* hexagonal GaN, oxygen interstitial defect, defect charge q = 0, n_def = 1 × 10^20 cm^-3, orientation-averaged: r²SCAN + T-matrix and Boltzmann transport (remark: this method missed its lab check; rough, as an atom is too loosely held to be harmonic) lattice thermal conductivity at 300 K with a boundary scattering length of 20 nm 17.0 W/m-K, lattice thermal conductivity at 300 K with a boundary scattering length of 100 nm 37.2 W/m-K, lattice thermal conductivity at 300 K with a boundary scattering length of 1000 nm 62.6 W/m-K
* AlH(CH₃)₂Br* + TiBr₃* ⟶ Ti(CH₃)Br₃* + AlH(CH₃)Br* step at the Al-terminated γ-TiAl (110) slab: harmonic transition-state theory on optB88-vdW//rev-vdW-DF2 (remark: the same calculation in rev-vdW-DF2 missed its lab check on barriers; the path may rise further; the barrier may be far too high, as the path may not begin at the reactant's lowest pose; only an estimate, as no saddle converged) log10 of the reverse rate coefficient in s⁻¹ per surface site at 300 °C, for unit coverages of the reacting species 5.4
* amorphous indium gallium zinc oxide with an atomic ratio of In:Ga:Zn = 2:1:1, O atom (bonded to 1 In, 2 Ga and 1 Zn at 1.88 to 2.56 Å), defect-free, melt-quenched sample 4: HSE06 on r²SCAN geometries (remark: such values missed their lab check; a learned potential made the glass) ¹⁷O QCC (C_Q) -2.86 MHz
* monoclinic HfO₂, phosphorus-on-hafnium substitution, charge -1, atom: P with 3 O at 1.65 to 1.70 Å, part of the defect: r²SCAN ΔSCF (remark: such values missed their lab check, which had only other elements) P 2p core-level binding energy shift relative to substitutional P on the Hf site in charge state +1 -2.76 eV, initial-state contribution to the P 2p core-level shift relative to substitutional P on the Hf site in charge state +1 -2.73 eV, final-state contribution to the P 2p core-level shift relative to P on the Hf site in charge state +1 -0.03 eV
* isolated neutral Br–Hf atom pair, lowest state identified, negative values mean the hafnium end is negative: scalar-relativistic r²SCAN dipole moment at R = 0.8 Å -1.83 D, dipole moment at R = 0.9 Å -1.34 D, dipole moment at R = 1 Å -2.00 D, dipole moment at R = 1.1 Å -1.70 D, dipole moment at R = 1.2 Å -1.74 D, dipole moment at R = 1.3 Å -0.67 D
* surface reaction Al(N(CH₃)₂)Br(ads) → Al(N(CH₃)₂)(ads) + Br(ads) on Al₃Sc(111) with Al/Sc termination: RPBE//rev-vdW-DF2 activation energy from the adsorbed reactant 0.20 eV
* indium gallium zinc oxide (InGaZnO₄) (space group #10), manganese-on-gallium substitution, cation-ordered cell, M = 4 μB at charge 0, M = 5 μB at charge -1: r2SCAN (remark: one charge would lose its carrier to a band; from an extrapolated curve; such barriers missed their lab check, and real ones can be far lower) non-radiative electron-capture barrier by Marcus theory, starting from charge state 0 0.60 eV, classical activation energy for hole capture at charge -1, from the CC diagram 0.30 eV, Marcus barrier for hole capture in charge state -1 0.37 eV
* B2 AlNi (space group #221), gallium-on-nickel substitution: PBEsol (remark: not checked against measurements) relaxation volume 6.6 Å3, slope of the defect formation energy versus biaxial strain in the (001) plane (tensile positive) -49 meV/%, dE_f/dε (uniaxial stress ∥ [100], tensile ε > 0) -15 meV/%
* the gas-phase dissociative electron attachment e⁻ + SiCpMe2 → SiMe2 + Cp⁻: B2GP-PLYP-D3(BJ)//ωB97X-D3(BJ) (remark: not checked against measurements) 0 K thermochemical limit for the reaction 0.26 eV
* solid Al(iPr-amd)3, molecular crystal, space group R3, 1 formula unit per primitive cell, hypothetical packing copied from the In analogue, an ordered model of a disordered crystal: rev-vdW-DF2 mean Al–N bond distance 2.028 Å, intermolecular d_min(C···H) 2.85 Å, shortest intermolecular C···C distance 3.42 Å, shortest intermolecular H···H distance 2.36 Å
* the Os2Al3-type Ru2Al3(110) / 8 F atoms per nm² / Os2Al3-type Ru2Al3(110) junction, listed from the bottom up, close-packed rows parallel: PBEsol + Landauer transport (remark: the same calculation in r2SCAN missed its lab check on sharp joins of pure metals; an idealized interface; a lower structure may exist) specific resistance 4.42 fΩ m², mean electron reflectivity 69.7 %, specific Landauer conductance (per unit area) 0.1576 ×10¹⁵ S/m²
* ferroelectric LiNbO3 (space group R3c), Zn on Nb's site: r²SCAN with HSE06 band edges (remark: the carriers may be the host's own; a charge may not be stable; the host's gap is unsure; the carriers probably lie mostly on the host's atoms) (3+/2+) level relative to the valence band maximum 0.52 eV, (3+/2+) level's depth below the conduction band minimum 4.51 eV
* hydroxylated α-Al2O3(0001), with 15.3 bridging OH per nm², surface O atom (bonded to 2 Al, and to Zr of the adsorbate; level with the adsorbate-free surface's top heavy atom; one of 2 alike) beside the adsorbed product of the step O-H* + O-Zr(NMe2)3* → (O)2Zr(NMe2)2* + HNMe2 (earlier: Zr(NMe2)4 binds at O-H and loses NMe2 as HNMe2), coverage 0.73 per nm²: PBEsol ΔSCF on r²SCAN+rVV10 geometries (remark: its lab check passed, but had no case like this; the product may have lower forms) O 1s core ionization energy (relative to the vacuum level of the surface with no adsorbate, calibrated using one experimental peak) 534.12 eV, O 1s relative binding energy (substrate line set to zero) -0.23 eV
* La-Pd-In compound La₂Pd₂In (space group #127), crystal structure from r2SCAN: r²SCAN + Boltzmann transport with a constant mean free path (remark: this method missed its lab check; the mean Hall coefficient's sign depends on the scattering that is assumed; the bands' parts of the mean Hall coefficient nearly cancel, so unequal scattering could change even its sign) ordinary low-field Hall coefficient R_H for B ∥ a at 295 K (negative for electrons) 1.16 ×10⁻¹⁰ m³/C, low-field ordinary Hall coefficient R_H at 295 K for B ∥ c 2.62 ×10⁻¹⁰ m³/C, directionally averaged low-field Hall coefficient R_0 at T = 295 K 1.65 ×10⁻¹⁰ m³/C
* OH-terminated α-cristobalite SiO₂(101) with 4.9 single Si-OH groups per nm², band of the rock of CH3 bonded to Si (the higher in wavenumber of 2 such; 2 modes per cell) at the reacting site after the step O-H* + SiMe2(NMe2)2 → O-SiMe2(NMe2)* + HNMe2, 1.6 nm² supercell: rev-vdW-DF2 (remark: not checked against measurements; the product may have lower forms) infrared intensity per cell for polarization perpendicular to the surface 19 km/mol
* isolated neutral Cu–Zr atom pair, lowest-lying electronic state obtained: scalar-relativistic r²SCAN E(HOMO) at a distance of 0.25 Å -4.61 eV, E(HOMO) at a distance of 0.3 Å -4.54 eV, E(HOMO) at a distance of 0.35 Å -3.19 eV, E(HOMO) at a distance of 0.4 Å -3.29 eV, E(HOMO) at a distance of 0.45 Å -2.68 eV, E(HOMO) at a distance of 0.5 Å -3.38 eV
* perovskite compound SrTiO₃, (111) layer biaxially strained by -3%, C2/m space group, pseudocubic axes a, b, c sorted from shortest to longest: r²SCAN+rVV10 (remark: this method missed its lab check; r2SCAN+rVV10 missed a lab check of how strain shifts anatase's soft mode; omits the quantum motion that keeps real SrTiO3 non-polar) soft-mode frequency along the a axis 95 1/cm, ω_soft (E ∥ b) 95 1/cm, soft phonon frequency for polarization along c 95 1/cm, soft-mode share of the a-axis lattice permittivity 0.57, relative contribution of the soft mode to the lattice dielectric constant along b 0.51, ratio of the soft-mode dielectric strength to the ionic permittivity along c 0.51
* undercoordinated Si atom (two bonds to O, one to Si, one dangling) near the boundary between SiO₂ and the (110) surface of Si₀.₇₅Ge₀.₂₅ strained to a Si substrate, 1.4 Å into the amorphous SiO2 from interface 1, total charge 0, reaction: Si• + H2O → Si-OH + H: RPBE (remark: one path at one site in one model; the released atom ends up bonded, not free; an end point may not be fully relaxed; more than one step, with one saddle converged; the path dips below its start; not checked against measurements) ΔE‡ (forward) 0.46 eV
* N_S + N_S (top–bottom nearest neighbors) in MoS₂ (2H, free-standing monolayer): rev-vdW-DF2 (remark: a lower bound, as the guest's own compounds aren't counted; not checked against measurements) formation energy at q = 0 under molybdenum-rich conditions with N₂ gas as the nitrogen source 0.72 eV, formation energy at q = 0 under sulfur-rich conditions with N₂ gas as the nitrogen source 3.40 eV
* a C dangling bond (backed by three Si) with added F near the interface of SiO2 on the polar faces of 4H-SiC (model 3), 0.9 Å into the 4H-SiC from interface 2, the C face, (000-1), of 4H-SiC against SiO2: r2SCAN (remark: one site in one model; the site was built around H, so may be tight; a lower structure may be missing; a nearby site is lower; a lower state of another sort isn't counted; includes a wider rearrangement of the stack; not checked against measurements) binding energy with respect to free atomic fluorine for a Fermi level at the 4H-SiC conduction-band edge (positive means favourable) 2.93 eV
* one Li atom on a substrate-free 1H-MoTe₂ single layer with an isolated Te vacancy in the upper atomic plane of Te: RPBE on r²SCAN+rVV10 geometries (remark: not checked against measurements) top-to-bottom penetration barrier (E_b) from the as-landed adsorbed state 2.50 eV, bottom-to-top penetration barrier (E_b) from the as-landed adsorbed state 1.82 eV
* surface reaction CH₂CH(CH)O(ads) + O(ads) → CHCH(CH)O(ads) + OH(ads) on Ir(211): harmonic transition-state theory on RPBE//rev-vdW-DF2 lg(k_f/s⁻¹) at 200 °C, site-normalised, unit coverages -3.4, lg(k_f/s⁻¹) at 300 °C, site-normalised, unit coverages -0.5, lg(k_f/s⁻¹) at 400 °C, site-normalised, unit coverages 1.5, log10 of the reverse rate coefficient in s⁻¹ per surface site at 300 °C, for unit coverages of the reacting species -2.3
* tricarbonyl(2,3-dimethylbutadiene)ruthenium adsorbed on TiN(111), with a full layer of NH in the places of the next N, coverage 1.08 per nm², intact: r²SCAN+rVV10 (remark: an idealized termination) deformation energy of the substrate 0.03 eV, molecular deformation energy on adsorption 0.01 eV, interaction energy of the strained adsorbate and surface in the distortion/interaction analysis -0.67 eV, adsorption energy contribution from nonlocal vdW correlation -0.52 eV
* adsorbed H₂O on Si(110):H with every surface Si site bearing one H, molecularly adsorbed at 0.80 per nm²: r²SCAN+rVV10 minimum nonbonded O(ads)···Si(surf) distance 3.43 Å, largest adsorption-induced change in O-H bond length 0.002 Å
* amorphous In-Ga-Zn oxide (In:Ga:Zn = 1:2:1), In atom (neighbours O at 2.10, 2.10, 2.15, 2.29 and 2.52 Å; nearest metal Ga at 2.90 Å; 4.45 Å from the defect) at an O vacancy holding one H (charge 0; as H on metal; the missing O was bonded to 1 In, 1 Ga and 1 Zn; nearest metals In at 2.0 Å, Zn at 2.1 Å, Ga at 2.5 Å, Ga at 3.2 Å and Zn at 3.5 Å): HSE06 on r²SCAN geometries (remark: a learned potential made the glass; this form is never the stable one in HSE06) atomic s spin population ρ_s in the PAW sphere 0.050 electrons, atomic p spin population (PAW sphere) 0.047 electrons, d-orbital spin population in the atom's PAW sphere 0.014 electrons
* Nb (space group #229), unsupported nanowire of diameter 0.45 nm with its axis along [110], made, longitudinal transport at 300 K, 4 atoms per period: r2SCAN (remark: not checked against measurements; magnetic here, unlike the bulk, perhaps spuriously; another spin state competes) ballistic conductance 1.67 G₀, G_ballistic/A 0.830 ×10¹⁵ S/m², ballistic conductance per unit area normalised by its bulk value 0.450, σ/σ_bulk in the constant relaxation time approximation with τ = τ_bulk 0.381, ballistic conductance fraction max(G↑, G↓)/(G↑ + G↓) 50 %
* gas-phase silyl group transfer between CuI and SiH₄ producing Cu(SiH₃) and HI: r²SCAN-D4//ωB97X-D3(BJ) (remark: not checked against measurements; the saddle lies below the separated products) Δ‡H at 298 K (singlet PES, referenced to separated reactants) 22.3 kJ mol⁻¹
* reaction Co(tmeda)Cl2* → Co(CH3N(CH3)CH2CHN(CH3)CH3)Cl2* + H* on Al/Co-terminated CoAl(110), tmeda: tetramethylethylenediamine: harmonic transition-state theory on RPBE//rev-vdW-DF2 log10 of the reverse rate coefficient in s⁻¹ per surface site at 300 °C, for unit coverages of the reacting species -11.5, log10 γ at 300 °C, γ = reaction probability per gas-surface collision -26.0
* gadolinium substituted on the hafnium site at the 180° domain wall on (100) in ferroelectric Pca2_1 HfO₂, tetragonal order retained and polar layers in registry across the DW, defect charge -1, site (0.5, 0, 0.5) of the nonpolar reference cell, 1 defect/51 Å² of DW, DW propagation by intra-tetrahedral O displacement: r²SCAN on r²SCAN+rVV10 geometries (remark: not checked against measurements; depends on the cell's width) domain-wall motion barrier without the defect, for the same wall area 0.321 eV
* ferroelectric orthorhombic (Pca2_1) ZrO₂ with 4.69% uncompensated oxygen vacancies (per O site), supercell of Zr₃₂O₆₁, σ_ij = 0 for all components: PBEsol (remark: not checked against measurements) mean static relative permittivity at constant strain 26.2, average high-frequency dielectric constant ε_∞ 6.38, long-axis (a) static dielectric constant, strain-clamped 23.4, static dielectric tensor component ε_22 at constant strain 28.3, ε_33^S (static, polar axis c) 26.9
* GeSi3 (space group P-4m2), W on Si's site, an ordered alloy, on the 1c site with 4 Si neighbours at a mean 2.36 Å: r2SCAN nearest-neighbor W-Si distance (charge state 0) 2.44 Å, Δr(W) from the lattice site, q = 0 0.03 Å
* glassy Ga₂O₃, O atom (bonded to 3 Ga; 3.50 Å from the defect) at interstitial H (charge -1; as a hydroxyl; nearest metals Ga at 2.5 Å, Ga at 2.6 Å, Ga at 2.6 Å, Ga at 2.7 Å and Ga at 3.0 Å): r2SCAN (remark: not checked against measurements; a learned potential made the glass; metals trap two of the electrons, and in HSE06 such forms are almost never as stable as charge +1; without the cell's charged background, about 0.2 eV higher per unit of positive charge; with the core hole its sign may differ) ΔE_B(O 1s, initial state) with respect to the pristine-film O average 0.14 eV, O 1s BE shift (initial state only, same atom, defective minus pristine) -0.11 eV